First-principles data

isolated neutral Ag–Re atom pair, lowest-energy state found, classical scattering from the repulsive branch, Re incident on Ag at rest, as a function of laboratory energy by scalar-relativistic r2SCAN (remark: not checked against measurements) → nuclear contribution to the stopping cross section at 273 eV 656 eV Å², nuclear contribution to the stopping cross section at 818 eV 1290 eV Å², nuclear contribution to the stopping cross section at 2726 eV 2550 eV Å², nuclear contribution to the stopping cross section at 8179 eV 4340 eV Å²